| Formula | Space group | System | Functional | Remark | Result |
|---|---|---|---|---|---|
| copper dialuminide | I4/mcm, No. 140 | bound C–vacancy pair, with the vacancy on the Al site,, C next to 4 Al | RPBE on rescaled r²SCAN geometries | not checked against measurements | interstitial C–vacancy binding energy without zero-point correction (positive = attractive) 0.26 eV; energy released when the vacancy captures an interstitial C atom (positive if exothermic, with r²SCAN zero-point correction) 0.26 eV |
| amorphous HfO2 bearing 6.7 OH groups per square nanometer | - | surface Hf atom (bonded to 6 O, and to F of the adsorbate; 1.4 Å below the adsorbate-free surface's top heavy atom) beside intact adsorbed hexafluoroacetylacetone (enol), coverage 0.84 per nm² | PBEsol ΔSCF on r²SCAN+rVV10 geometries | its lab check passed, but had no case like this; one small patch, and a learned potential made the glass; at best metastable, as a reacted form is lower; a bond of the surface opens; less sure for a transition metal in a compound | EB(Hf 4f7/2) − EB(substrate Hf 4f7/2) 0.85 eV |
| H2 on bare C54-phase TiSi2(001) | - | coverage 0.64 per nm², intact | r²SCAN+rVV10 | the thin slab distorts; the surface is metastable, as it has a lower form | net atoms-in-molecules (Bader) charge on the adsorbate -0.09 e; adsorption-induced work function change -0.07 eV |
| N-vacancy defect near the interface between Si3N4 and Si(111) | - | 2.2 Å into the amorphous Si3N4 from interface 2, at a site bonded to 3 Si | r²SCAN | one site in one model; shallow levels aren't counted | stable charge state at the Si VBM 1 e; stable charge state at the Si CBM -1 e |